{"formula": "H_i in low-density a-InGaZnO4 (ρ = 5.24 g/cm³)", "case": "q = +1, O–H group with O–In = 2.07, 2.11 Å and H···O = 2.0 Å to the next O", "xc": "r2SCAN", "remark": "a learned potential made the glass; this method's wavenumbers just missed their lab check", "harmonic O–H bond-stretching wavenumber [1/cm]": 3480, "r(O–H) [Å]": 0.978, "net atomic charge of H from Bader analysis [e]": 0.61}
{"formula": "hydrogen interstitial (H_i) in amorphous In-Ga oxide with In:Ga = 2:1", "case": "charge -1, hydroxyl O bonded to In at 2.24, 2.29 and 2.37 Å, next O at 1.81 Å from H", "xc": "r2SCAN", "remark": "a learned potential made the glass; this method's wavenumbers just missed their lab check", "harmonic O–H bond-stretching wavenumber [1/cm]": 3422, "r(O–H) [Å]": 0.982, "net atomic charge of H from Bader analysis [e]": 0.59}
{"formula": "hydrogen interstitial (H_i) in amorphous In-Ga oxide with In:Ga = 1:2", "case": "charge state q = +1, hydroxyl with r(O–Ga) = 2.09 Å, r(O–In) = 2.23, 2.35 Å and r(H···O) = 1.53 Å to the next O", "xc": "r2SCAN", "remark": "a learned potential made the glass; this method's wavenumbers just missed their lab check", "harmonic O–H bond-stretching wavenumber [1/cm]": 2832, "r(O–H) [Å]": 1.007, "net atomic charge of H from Bader analysis [e]": 0.60}
{"formula": "H_i defect in amorphous In-Ga-Sn oxide, cation ratio In:Ga:Sn = 4:1:1", "case": "-1 charge state, hydroxyl O coordinated to Ga (2.01 Å), Sn (2.21 Å) and In (2.39 Å), H 1.42 Å from its second-nearest O", "xc": "r2SCAN", "remark": "a learned potential made the glass; this method's wavenumbers just missed their lab check", "harmonic O–H bond-stretching wavenumber [1/cm]": 2459, "r(O–H) [Å]": 1.030, "net atomic charge of H from Bader analysis [e]": 0.63}
{"formula": "H_i defect in amorphous In-Ga-Zn oxide, cation ratio In:Ga:Zn = 2:1:1", "case": "charge state q = -1, hydroxyl with r(O–Ga) = 2.12 Å, r(O–In) = 2.15, 2.27 Å and r(H···O) = 1.91 Å to the next O", "xc": "r2SCAN", "remark": "a learned potential made the glass; this method's wavenumbers just missed their lab check", "harmonic O–H bond-stretching wavenumber [1/cm]": 3550, "r(O–H) [Å]": 0.975, "net atomic charge of H from Bader analysis [e]": 0.60}
{"formula": "hydrogen interstitial (H_i) in amorphous In-Ga oxide with In:Ga = 1:1", "case": "charge -1, hydroxyl O bonded to In at 2.14, 2.19 and 2.34 Å, next O at 1.54 Å from H", "xc": "r2SCAN", "remark": "a learned potential made the glass; this method's wavenumbers just missed their lab check", "harmonic O–H bond-stretching wavenumber [1/cm]": 2631, "r(O–H) [Å]": 1.020, "net atomic charge of H from Bader analysis [e]": 0.62}
{"formula": "H_i defect in amorphous In-Ga-Zn oxide, cation ratio In:Ga:Zn = 1:4:1", "case": "q = +1, hydroxyl with O–Ga = 1.84 Å and O–Zn = 1.93 Å, next O at 1.61 Å from H", "xc": "r2SCAN", "remark": "a learned potential made the glass; this method's wavenumbers just missed their lab check", "harmonic O–H bond-stretching wavenumber [1/cm]": 3064, "r(O–H) [Å]": 0.993, "net atomic charge of H from Bader analysis [e]": 0.64}
{"formula": "interstitial H in amorphous In-Ga-Zn oxide (In:Ga:Zn = 2:1:3)", "case": "charge -1, as a hydroxyl whose O is bonded to Ga at 1.94 Å, Zn at 2.03 Å, Zn at 2.28 Å, with the next O 1.79 Å from H", "xc": "r2SCAN", "remark": "a learned potential made the glass; this method's wavenumbers just missed their lab check", "harmonic O–H bond-stretching wavenumber [1/cm]": 3290, "r(O–H) [Å]": 0.986, "net atomic charge of H from Bader analysis [e]": 0.61}